When MgHfNbN3 (Imm2) is calculated with PBEsol, the volume is 10.6 A^3/atom.